First-principles data

InGaZnO₄ in a low-density amorphous state at 5.53 g/cm³, O atom (neighbours Ga at 1.90 Å (which has 4 O), Ga at 1.95 Å (4 O), Ga at 1.98 Å (4 O); 2.73 Å from the defect) at an O vacancy holding one H (charge -1; as H on metal; the missing O was bonded to 1 Ga and 3 Zn; nearest metals Zn at 2.0 Å, Ga at 2.2 Å, Zn at 2.5 Å, Zn at 2.5 Å and Zn at 2.7 Å) by LAK on r2SCAN geometries (remark: such values missed their lab check; a learned potential made the glass; it may ionize in a larger cell; metals trap two of the electrons, and in HSE06 such forms are almost never as stable as charge +1) => ¹⁷O QCC (C_Q) 5.40 MHz, asymmetry parameter η of the electric field gradient tensor 0.69